Cu₂HfSe₂S (P2₁/m, #11) | vdW-DF3-opt1 | CBM effective mass: 0.47 mₑ
Li2TlCl3 (P-4m2) | HSE06 hybrid DFT | CBM effective mass: 0.78 mₑ
CsK₂OCl (P4/mbm, #127) | r2SCAN meta-GGA | CBM effective mass: 0.42 mₑ
InSiTe₃ (P-31m, #162), ultrathin sheet, 3L | rev-vdW-DF2 | CBM effective mass: 0.25 mₑ
Mg₂Cd₄Se₃S₂Te (Cm, #8) | r2SCAN meta-GGA | CBM effective mass: 0.15 mₑ
MgAg₂GeO₄ (I-4, #82) | GGA-PBEsol (remark: doubtful: the gap is so narrow that the bands may be inverted) | CBM effective mass: 0.23 mₑ
Cd₅HgS₃TeSe₂ (Cm, #8) | r2SCAN meta-GGA | CBM effective mass: 0.09 mₑ
Ag₂SiS₃ (Cmc2₁, #36) | HSE06 hybrid DFT | CBM effective mass: 0.24 mₑ
chromium iron silicide CrFeSi (F-43m, #216) | MS2 (remark: doubtful: the gap is so narrow that the bands may be inverted) | CBM effective mass: 0.30 mₑ
FePSe (P2₁/c, #14) | HSE06 hybrid DFT | CBM effective mass: 2.48 mₑ
LaH2I (R-3m), sheet, 1 layer | MGGAC | CBM effective mass: 1.29 mₑ
francium palladium hydride Fr₂PdH₆ (Fm-3m, #225) | r²SCAN+rVV10+SOC | CBM effective mass: 1.02 mₑ
MgVI4 (P2/m) | DFT-LDA (remark: doubtful) | CBM effective mass: 1.10 mₑ
Rb-Mg-Bi compound RbMgBi (P4/nmm, #129) | r2SCAN meta-GGA | CBM effective mass: 0.09 mₑ
Ca₄CuAg₃Te₄F₄ (I-42m, #121) | SOGGA | CBM effective mass: 0.20 mₑ
ZrPt2S2Se4 (Cm), sheet, 1 layer | rVV10 | CBM effective mass: 0.71 mₑ
lithium tin chloride LiSn₂Cl₅ (P1, #1) | r2SCAN meta-GGA | CBM effective mass: 0.65 mₑ
CdSr2Ca2O5 (Cm) | GGA-PBEsol | CBM effective mass: 0.38 mₑ
BaSn5Te6 (C2/m) | DFT-LDA (remark: doubtful) | CBM effective mass: 0.13 mₑ
Ba2Zn2PAsO (Cm) | r2SCAN meta-GGA | CBM effective mass: 0.31 mₑ
Sn2GeN4 (Imma) | GGA-PBEsol | CBM effective mass: 0.11 mₑ
Tl₃AsSe₂S (Cm, #8) | TASK | CBM effective mass: 0.41 mₑ
YSO (Cmce, #64) | GGA-PBEsol (remark: doubtful) | CBM effective mass: 0.51 mₑ
aluminum selenide Al₂Se₅ (C2/m, #12), ultrathin sheet, 2L | HSE06+D3 | CBM effective mass: 0.27 mₑ
MgAl₂Se₂Te₂ (C2, #5) | r2SCAN meta-GGA | CBM effective mass: 0.31 mₑ
Al₄GaN₃As₂ (P1, #1) | GGA-PBEsol (remark: doubtful) | CBM effective mass: 0.29 mₑ
Mo4S2Te5Se (Pm) | rVV10 | CBM effective mass: 0.61 mₑ
calcium bismuth fluoride CaBi₂F₈ (I4/mmm, #139) | GGA-PBEsol | CBM effective mass: 0.52 mₑ
zinc hafnium nitride ZnHfN₂ (I-42d, #122) | EV93 | CBM effective mass: 0.65 mₑ
Pb₅S₂I₆ (C2/m, #12), ultrathin sheet, 2L | rVV10 | CBM effective mass: 0.34 mₑ
Ir₄Bi₄TeS₃ (R3, #146) | GGA-PBEsol | CBM effective mass: 0.34 mₑ
RbAgH2Br4 (I222) | r2SCAN meta-GGA | CBM effective mass: 0.39 mₑ